DFT results

compound  symmetry  case  theory  result
orthorhombic Mg5Al6O14  Pmma, orthorhombic  -  PBEsol  computed band gap 4.07 eV
monoclinic NaSrCaGeN3  C2/m, monoclinic  (11-1)-oriented surface  r²SCAN  surface energy 0.89 J/m²
tetragonal Na5Li2Te2  P4/nmm, tetragonal  -  r²SCAN  shear modulus 9 GPa; Young's modulus 22 GPa
tetragonal Ag10In6P7  P-4m2, tetragonal  (119)-oriented surface  r²SCAN  surface energy 0.69 J/m²